{"formula": "Ruddlesden-Popper K3Co2F7", "xc": "r²SCAN+U", "volume [A^3/atom]": 14.6}